LaNi4Zn in P-6m2
functional: DFT-r2SCAN
zinc 3d occupation number per atom: 9.9
mean energy of the filled zinc 3d states measured from the Fermi level: -7.52 eV

Sr$_{2}$Ir$_{4}$InSn$_{3}$ in P$\bar{4}$m2, tetragonal
functional: DFT-r2SCAN
iridium 5d occupation number per atom: 8.3
mean energy of the filled iridium 5d states measured from the Fermi level: -2.44 eV
indium 5s occupation number per atom: 1.2
mean energy of the filled indium 5s states measured from the Fermi level: -6.02 eV
indium 5p occupation number per atom: 2.1
mean energy of the filled indium 5p states measured from the Fermi level: -3.59 eV

Ca$_{3}$AgAl$_{3}$Ge$_{2}$ in P$\bar{6}$2m, hexagonal
functional: DFT-r2SCAN
germanium 4p occupation number per atom: 3.6
mean energy of the filled germanium 4p states measured from the Fermi level: -2.44 eV

Rb$_{3}$Tl$_{3}$HgCl$_{8}$ in R$\bar{3}$m, rhombohedral
functional: r2SCAN+rVV10
rubidium 4p occupation number per atom: 6.0
occupied Rb 4p band center relative to the valence band maximum: -9.09 eV
thallium 6s occupation number per atom: 1.9
occupied Tl 6s band center relative to the valence band maximum: -2.85 eV
thallium 6p occupation number per atom: 0.7
mercury 5d occupation number per atom: 10

C30H26F8S2 in P-1
functional: r2SCAN+rVV10
fluorine 2p occupation number per atom: 5.2
occupied F 2p band center relative to the valence band maximum: -7.12 eV

SrPt$_{4}$Sn in F$\bar{4}$3m, cubic
functional: DFT-r2SCAN
platinum 5d occupation number per atom: 9.1
mean energy of the filled platinum 5d states measured from the Fermi level: -3.21 eV
tin 5s occupation number per atom: 1.7
mean energy of the filled tin 5s states measured from the Fermi level: -7.04 eV
tin 5p occupation number per atom: 2.4
mean energy of the filled tin 5p states measured from the Fermi level: -4.05 eV

Li$_{2}$BaS$_{2}$ in I4/mmm, tetragonal
functional: DFT-r2SCAN
barium 5p occupation number per atom: 6.0
occupied Ba 5p band center relative to the valence band maximum: -12.49 eV
sulfur 3p occupation number per atom: 5.4
occupied S 3p band center relative to the valence band maximum: -1.48 eV

AgCuF$_{3}$ in P2$_{1}$/c, monoclinic
functional: r2SCAN+U
silver 4d occupation number per atom: 9.9
occupied Ag 4d band center relative to the valence band maximum: -1.08 eV
copper 3d occupation number per atom: 9.1
occupied Cu 3d band center relative to the valence band maximum: -3.79 eV
fluorine 2p occupation number per atom: 5.7
occupied F 2p band center relative to the valence band maximum: -4.14 eV

Sr$_{3}$Al$_{2}$TaO$_{9}$ in P$\bar{3}$m1, trigonal
functional: DFT-r2SCAN
aluminum 3p occupation number per atom: 0.7
mean energy of the filled aluminum 3p states measured from the Fermi level: -3.96 eV
tantalum 5d occupation number per atom: 2.4
mean energy of the filled tantalum 5d states measured from the Fermi level: -3.96 eV
oxygen 2p occupation number per atom: 5.1
mean energy of the filled oxygen 2p states measured from the Fermi level: -2.33 eV

MgCu$_{5}$ in R32, rhombohedral
functional: DFT-r2SCAN
copper 3d occupation number per atom: 9.8
mean energy of the filled copper 3d states measured from the Fermi level: -3.07 eV

TiGeSe in P4/nmm, tetragonal
functional: DFT-r2SCAN
titanium 3d occupation number per atom: 2.9
mean energy of the filled titanium 3d states measured from the Fermi level: -2.58 eV
germanium 4s occupation number per atom: 1.3
mean energy of the filled germanium 4s states measured from the Fermi level: -9.22 eV
germanium 4p occupation number per atom: 2.8
selenium 4p occupation number per atom: 4.5

HfMn4Sn in F-43m
functional: DFT-r2SCAN
hafnium 5d occupation number per atom: 3.3
mean energy of the filled hafnium 5d states measured from the Fermi level: -2.32 eV
manganese 3d occupation number per atom: 5.8
mean energy of the filled manganese 3d states measured from the Fermi level: -2.61 eV
tin 5s occupation number per atom: 1.4
mean energy of the filled tin 5s states measured from the Fermi level: -8.55 eV

HoCoGa in Pnma, orthorhombic
functional: DFT-r2SCAN
holmium 5d occupation number per atom: 2.2
mean energy of the filled holmium 5d states measured from the Fermi level: -2.26 eV
cobalt 3d occupation number per atom: 7.8
mean energy of the filled cobalt 3d states measured from the Fermi level: -1.93 eV
gallium 4s occupation number per atom: 1.2
mean energy of the filled gallium 4s states measured from the Fermi level: -6.76 eV

Li$_{5}$Nb$_{6}$O$_{18}$ in P1, triclinic
functional: DFT-r2SCAN
niobium 4d occupation number per atom: 2.5
occupied Nb 4d band center relative to the valence band maximum: -3.31 eV
oxygen 2p occupation number per atom: 4.9
occupied O 2p band center relative to the valence band maximum: -1.92 eV

InGaS$_{3}$ in Cmc2$_{1}$, orthorhombic
functional: r2SCAN+rVV10
indium 5s occupation number per atom: 0.9
occupied In 5s band center relative to the valence band maximum: -5.80 eV
indium 5p occupation number per atom: 1.5
gallium 4s occupation number per atom: 1.0
occupied Ga 4s band center relative to the valence band maximum: -7.07 eV
gallium 4p occupation number per atom: 1.7

Ba2NpCmO6 in C2/m
functional: r2SCAN+U
barium 5p occupation number per atom: 5.9
occupied Ba 5p band center relative to the valence band maximum: -12.28 eV
neptunium 6d occupation number per atom: 1.6
occupied Np 6d band center relative to the valence band maximum: -4.02 eV
neptunium 5f occupation number per atom: 3.6
occupied Np 5f band center relative to the valence band maximum: -1.77 eV

Sr$_{2}$AuIn$_{5}$ in Cmcm, orthorhombic
functional: DFT-r2SCAN
gold 5d occupation number per atom: 9.7
mean energy of the filled gold 5d states measured from the Fermi level: -4.61 eV
indium 5s occupation number per atom: 1.2
mean energy of the filled indium 5s states measured from the Fermi level: -5.58 eV
indium 5p occupation number per atom: 2.3
mean energy of the filled indium 5p states measured from the Fermi level: -2.82 eV

YSc$_{2}$NiCu$_{2}$Al$_{3}$ in Amm2, orthorhombic
functional: DFT-r2SCAN
yttrium 4d occupation number per atom: 2.3
mean energy of the filled yttrium 4d states measured from the Fermi level: -2.10 eV
scandium 3d occupation number per atom: 1.8
mean energy of the filled scandium 3d states measured from the Fermi level: -1.74 eV
nickel 3d occupation number per atom: 8.9
mean energy of the filled nickel 3d states measured from the Fermi level: -2.03 eV

K3ScV2O8 in P-3m1
functional: DFT-r2SCAN
oxygen 2p occupation number per atom: 4.9
occupied O 2p band center relative to the valence band maximum: -1.82 eV

Ba$_{3}$In$_{2}$OsO$_{9}$ in Immm, orthorhombic
functional: DFT-r2SCAN
osmium 5d occupation number per atom: 5.1
mean energy of the filled osmium 5d states measured from the Fermi level: -5.29 eV
oxygen 2p occupation number per atom: 5.1
mean energy of the filled oxygen 2p states measured from the Fermi level: -3.04 eV

Y10Sn3Sb3 in P-62m
functional: DFT-r2SCAN
antimony 5s occupation number per atom: 1.5
mean energy of the filled antimony 5s states measured from the Fermi level: -10.04 eV
antimony 5p occupation number per atom: 3.7
mean energy of the filled antimony 5p states measured from the Fermi level: -3.26 eV

Ca$_{2}$HfTaP$_{4}$ in P2/m, monoclinic
functional: DFT-r2SCAN
hafnium 5d occupation number per atom: 2.9
tantalum 5d occupation number per atom: 3.8
phosphorus 3p occupation number per atom: 4.2
mean energy of the filled phosphorus 3p states measured from the Fermi level: -3.19 eV

TaNb$_{6}$Ge in R$\bar{3}$m, rhombohedral
functional: DFT-r2SCAN
germanium 4p occupation number per atom: 2.9
mean energy of the filled germanium 4p states measured from the Fermi level: -3.41 eV

aluminium monoxycarbide in I$\bar{4}$2d, tetragonal
functional: DFT-r2SCAN
aluminum 3p occupation number per atom: 1.2
occupied Al 3p band center relative to the valence band maximum: -5.30 eV
carbon 2p occupation number per atom: 4.0
occupied C 2p band center relative to the valence band maximum: -1.61 eV
oxygen 2p occupation number per atom: 5.1
occupied O 2p band center relative to the valence band maximum: -5.73 eV